Simulation summary

SrNiAl2 [R-3m], Pb substituting for Al, 1 in 16 / r²SCAN+SOC (remark: doubtful: it includes the strain energy of another functional's geometry) / substitutional energy: 0.22 eV
Sc3Rh4Zn [R-3m, no. 166], hafnium at the scandium position (14-fold site), 1 of 12 replaced / DFT-HSE06 / substitutional energy: -0.04 eV
In4P3Sb [P1], Se substituting for Sb (site 1 of 2), 1 in 4 / DFT-r2SCAN (remark: doubtful) / substitutional energy: -0.46 eV
Pt4PdNi3Ge8 [Cm, no. 8], copper at the nickel position (site 3 of 3), 1 of 6 replaced / vdW-DF-cx (remark: doubtful: it includes the strain energy of another functional's geometry) / substitutional energy: 0.94 eV
Ga6AlP2As5 [Cm, no. 8], silicon at the gallium position (site 6 of 6), 1 of 12 replaced / DFT-HSE06 (remark: doubtful) / substitutional energy: 1.86 eV
Fe3O4 [I41/amd], Re substituting for Fe (6-fold site), 1 in 12 / DFT-PBEsol (remark: doubtful) / substitutional energy: 2.59 eV
Mg2CdZn2O5 [Imm2], Mn substituting for Zn (site 1 of 2), 1 in 10 / DFT-PBEsol / substitutional energy: 0.43 eV
In4N2PSb [Amm2, no. 38], ruthenium at the antimony position, 1 of 4 replaced / PET-OMat-S (machine-learned potential) / substitutional energy: 0.12 eV
Ga7AlTe3Se5 [P3m1, no. 156], bromine at the selenium position (site 2 of 5), 1 of 15 replaced / MACE-MPA-0+D3(BJ) (machine-learned potential) / substitutional energy: 0.30 eV
PdF2 [Pa-3, no. 205], indium at the palladium position, 1 of 8 replaced / PET-OMAD-S (machine-learned potential) / substitutional energy: -3.76 eV
L12 Ni3Sn, arsenic at the tin position, 1 of 8 replaced / DFT-r2SCAN / substitutional energy: 0.03 eV
CaAuIn2 [Cmcm, no. 63], strontium at the calcium position, 1 of 8 replaced / SevenNet-l3i5 (machine-learned potential) (remark: doubtful: it relaxed to a cell whose proportions differ from the given one's by over 8%) / substitutional energy: 0.00 eV
Mg4Sc3Ag [P4/mmm, no. 123], hafnium at the scandium position (14-fold site), 1 of 12 replaced / DFT-PBEsol / substitutional energy: 0.58 eV
monoclinic LaTaO4 [P21/c, no. 14], scandium at the tantalum position, 1 of 4 replaced / DFT-PBEsol / substitutional energy: 3.98 eV
Sb4Te3 [R-3m, no. 166], iridium at the antimony position (3-fold site), 1 of 16 replaced / r²SCAN+rVV10 (remark: doubtful: it includes the strain energy of another functional's geometry) / substitutional energy: 0.87 eV
InGa4BP6 [P1], Cd substituting for Ga (site 1 of 4), 1 in 8 / DFT-r2SCAN / substitutional energy: 1.32 eV
monoclinic Ag2CO3, platinum at the silver position, 1 of 12 replaced / DFT-HSE06 (remark: doubtful: it includes the strain energy of another functional's geometry) / substitutional energy: 1.18 eV
Nb5Si3 [P63/mcm], Re substituting for Si, 1 in 12 / r²SCAN+SOC (remark: doubtful: it includes the strain energy of another functional's geometry) / substitutional energy: 2.12 eV
TiNbSi [P31m], Mo substituting for Ti, 1 in 9 / rev-vdW-DF2 (remark: doubtful: it includes the strain energy of another functional's geometry) / substitutional energy: 0.91 eV
BaGaP2O8 [P-3, no. 147], carbon at the phosphorus position, 1 of 6 replaced / DFT-r2SCAN / substitutional energy: 6.77 eV
eulytite (Bi4Si3O12), rhenium at the bismuth position, 1 of 8 replaced / DFT-PBEsol / substitutional energy: 3.91 eV
InAl3N4 [P21], Si substituting for N (site 1 of 4), 1 in 16 / DFT-r2SCAN / substitutional energy: 7.06 eV
Ca2Pd6Sb3 [P31m], In substituting for Sb, 1 in 9 / OFR2 / substitutional energy: 0.69 eV
TlBr [P63/mmc, no. 194], lead at the thallium position, 1 of 18 replaced / DFT-HSE06 (remark: doubtful: it includes the strain energy of another functional's geometry) / substitutional energy: 1.46 eV
Mg2Cd3Se2Te3 [Cm, no. 8], antimony at the tellurium position (site 2 of 3), 1 of 9 replaced / WC (remark: doubtful: it includes the strain energy of another functional's geometry) / substitutional energy: 1.74 eV
ordered In0.6Al0.4Sb [R3m, no. 160], tin at the aluminum position (site 2 of 2), 1 of 8 replaced / DFT-r2SCAN / substitutional energy: 1.02 eV
AgBiSBr2 [Cmcm, no. 63], phosphorus at the sulfur position, 1 of 6 replaced / N12 (remark: doubtful: it includes the strain energy of another functional's geometry) / substitutional energy: 1.21 eV
Hf2CrSi2 [P4/mbm, no. 127], titanium at the chromium position, 1 of 6 replaced / DFT-r2SCAN / substitutional energy: -0.97 eV
CaLa4Se5 [I4/m, no. 87], tellurium at the selenium position (next to 1 Ca and 5 La), 1 of 15 replaced / DFT-HSE06 / substitutional energy: 0.96 eV
Nb4ZnSi [P4/mcc, no. 124], indium at the silicon position, 1 of 4 replaced / SevenNet-0 (machine-learned potential) / substitutional energy: 3.57 eV
La2Sn2O7 pyrochlore, bromine at the oxygen position (next to 4 La), 1 of 28 replaced / DFT-PBEsol / substitutional energy: 8.11 eV
MgCu5 [P6/mmm, no. 191], zinc at the magnesium position, 1 of 6 replaced / DFT-r2SCAN / substitutional energy: 0.84 eV